First-principles data

- clean Ru(0001) surface, C atom (bonded to H and 2 C, and to 2 Ru of the surface) of intact adsorbed (benzene)(1,3-cyclohexadiene)ruthenium, coverage = 0.99/nm2: r2SCAN on r2SCAN+rVV10 geometries (remark: partly dissociated, with a bond stretched by over 18%; at best metastable, as a reacted form is lower) Bader charge of C (ground state) -0.24 e, Bader charge of C (with the core hole, counting its charge) -1.18 e, adsorbate's gain of Bader electrons with the core hole (which overstates the charge transfer) 0.91
- α-cristobalite SiO2(101) with 4.9 single silanols per nm², C atom (in C4H12N2Si; bonded to 3 H and N; one of 3 alike) of the adsorbed product of the step O-SiH(NMe2)2* + H → O-SiH(NMe2)(NMeCH2)* + H2 (earlier: SiH(NMe2)3 binds at O-H and loses NMe2 as HNMe2), coverage 0.61 per nm²: r2SCAN on r2SCAN+rVV10 geometries (remark: the product may have lower forms) Bader charge of C (ground state) 0.38 e, Bader charge of C (with the core hole, counting its charge) -0.74 e, adsorbate's gain of Bader electrons with the core hole (which overstates the charge transfer) 0.07, range of the initial-state C 1s shifts over the like atoms (highest less lowest) 0.37 eV
- hydroxylated monoclinic HfO2(001), with 7.6 bridging OH per nm², C atom (in C5H7O2; bonded to H and 2 C) of reacted acetylacetone (enol) (split into C5H7O2 (on Hf) and H (on O)), coverage 0.95 per nm²: r2SCAN on r2SCAN+rVV10 geometries (remark: other products may be lower) Bader charge of C (ground state) 0.07 e, Bader charge of C (with the core hole, counting its charge) -1.26 e, adsorbate's gain of Bader electrons with the core hole (which overstates the charge transfer) 0.13
- Cl–Si(100)(2×1) with one Si–Cl bond per dimer atom, C atom (in C3H6O2; bonded to 2 O and C, and to Si of the surface) of reacted EtCOOH (inserted into a surface Si-Si bond), coverage = 0.85/nm2: r2SCAN on r2SCAN+rVV10 geometries (remark: other products may be lower) Bader charge of C (ground state) 0.39 e, Bader charge of C (with the core hole, counting its charge) -0.30 e, adsorbate's gain of Bader electrons with the core hole (which overstates the charge transfer) 0.39
- clean Mo(110) surface, C atom (bonded to H and 2 C, and to 3 Mo of the surface) of intact adsorbed CoCp2, coverage = 0.89/nm2: r2SCAN on r2SCAN+rVV10 geometries (remark: partly dissociated, with a bond stretched by over 18%) Bader charge of C (ground state) -0.47 e, Bader charge of C (with the core hole, counting its charge) -1.24 e, adsorbate's gain of Bader electrons with the core hole (which overstates the charge transfer) 0.83